phi-AgIn2 (I4/mcm)
functional: r²SCAN
density ρ: 8.323 g cm⁻³
average distance between In and its 15 nearest neighbours: 3.374 Å

W8Al3Ga (Immm)
functional: r²SCAN
density ρ: 14.46 g cm⁻³
mean distance to the closest neighbouring atom: 2.686 Å
lattice constant a: 4.613 Å
unit-cell edge length b: 8.736 Å
c: 9.239 Å
average distance between Al and its 10 nearest neighbours: 2.785 Å